Calculated properties

compound; symmetry; case; method; result
Pd1 Te4 V1; -; Cr_V center in a sheet, 1 out of 6; DFT (r2SCAN); "density of states within about 0.4 eV of the Fermi level 0.451 states/eV per atom; spin polarisation near the Fermi level 23.72 %; net spin moment of the cell 8.704 μB; largest spin moment on one atom 3.076 μB"
Hf1 Zn3 Zr4; P4/mmm; -; DFT-LDA; density of states within about 0.4 eV of the Fermi level 0.823 states/eV per atom